DFT results

With LDA, we obtain for ZrPtSi2 (space group R-3m, rhombohedral) a density of states within about 0.2 eV of the Fermi level of 0.227 states/eV per atom and a mean Fermi velocity of 5.432 10⁵ m/s.
Calculations on Ba2ZrSnO6 (space group Fm-3m, cubic) with optPBE-vdW (remark: doubtful: the cell and its end members may not have kept one structure) yield an energy of mixing from BaSnO3 and BaZrO3 in the Pm-3m structure of -26.71 meV/atom.
Calculations on VHf2S2Se4 (space group C2) (on the lattice of SnHf2S2Se4) with BEEF-vdW yield a density of states within about 0.2 eV of the Fermi level of 0.375 states/eV per atom, a spin polarisation near the Fermi level of 90.59 % and a largest spin moment on one atom of 1.328 μB.
With HSE06, we obtain for Sr3Ti2SnO9 (space group P-3m1, trigonal) ([11-20] axis strained uniaxially by -1.2%) a calculated band gap of 4.17 eV.
With HSE06, we obtain for HfSi5C6 (space group R3, rhombohedral) ((0001) in-plane biaxial strain of +1.5%) a calculated band gap of 2.18 eV.
Calculations on LaRhAl4Si2 (space group P4/mmm, tetragonal) with PBEsol (remark: without LO-TO splitting) yield a highest zone-center phonon frequency of 460 cm⁻¹.
With PBEsol, we obtain for ScMgAu2 (space group P4/mmm) a density of states within about 0.2 eV of the Fermi level of 0.491 states/eV per atom, a shear modulus (Hill average) of 34.82 GPa, a Young's modulus (Hill average) of 93.28 GPa, an elastic constant C11 of 122.6 GPa, an elastic constant C12 of 76.80 GPa and an elastic constant C13 of 88.46 GPa.
With LDA, we obtain for ReNb2S2Se4 (space group P3m1) (remark: doubtful) a volume of 18.8 Å³ per atom.
Calculations on Au2ZnGeTe4 (space group I-42m, tetragonal) with PET-MAD-S 1.6 (machine-learned potential) yield a bulk modulus of 51 GPa.
Calculations on BaO3 (space group Aea2, orthorhombic) with optB88-vdW yield a formation energy of -1.84 eV per atom.
With PBEsol, we obtain for ordered KAlSe1.5S0.5 (space group P1, triclinic) a mean electron effective mass of 0.32 electron masses.
With PBEsol, we obtain for CuCNS (space group P6_3mc, hexagonal) ((10-10) in-plane biaxial strain of -0.5%) an energy relative to the unstrained cell of 0.373 meV/atom and a mean in-plane stress, positive in tension of -0.719 GPa.
With PET-MAD-S 1.6 (machine-learned potential), we obtain for Fr2Li3Cl5 (space group C2/m) a shear modulus (Hill average) of 9.58 GPa, a Young's modulus (Hill average) of 24.40 GPa, a Poisson's ratio (Hill average) of 0.274, a longitudinal speed of sound in a polycrystal of 2.832 km/s, a transverse speed of sound in a polycrystal of 1.580 km/s and an elastic Debye temperature of 172.7 K.
Calculations on ordered ZnSn0.5Ge0.5P0.5As1.5 (space group P1, triclinic) with HSE06 yield a formation energy of -0.25 eV per atom.
With r2SCAN, we obtain for wurtzite-derived zinc silicon nitride (+1% biaxial strain in (001), no Poisson relaxation) a calculated smallest direct gap of 4.044 eV.
With PET-OMAD-S (machine-learned potential), we obtain for Hg3SeTe2 (space group I-4m2) a lowest optical phonon at the zone centre (negative if imaginary) of 13.80 cm⁻¹.
Calculations on K2HgSnTe4 (space group I-42m, tetragonal) (cell parameters taken from Rb2HgSnTe4) with LDA yield a lowest optical phonon at the zone centre (negative if imaginary) of 26.74 cm⁻¹.
Calculations on Pd2CuIn (space group P4/mmm, tetragonal) with LDA (VWN) yield a density of states within about 0.2 eV of the Fermi level of 0.223 states/eV per atom and a mean Fermi velocity of 6.312 10⁵ m/s.
Calculations on AgSn2 (space group I4/mcm, tetragonal) with PBEsol yield a resistivity times mean free path, ρλ (along c) of 10.10 10⁻¹⁶ Ω m².
Calculations on InMnVBr6 (space group P312, trigonal) with PBEsol yield an elastic Debye temperature of 153.1 K.
With HSE03+SOC, we obtain for HfLi3CuZn (space group R3m, rhombohedral) a calculated band gap of 0.00 eV.
Calculations on B11 TiAu with PBEsol (remark: without LO-TO splitting) yield a highest zone-center phonon frequency of 290 cm⁻¹.
With MACE-MPA-0 (machine-learned potential), we obtain for Ga4As3Sb (space group R3m) a volume of 25.1 Å³ per atom.
Calculations on FrCsAt2 (space group P4/mmm, tetragonal) ((001) in-plane biaxial strain of -0.8%) with r2SCAN yield a volume of 53.3 Å³ per atom.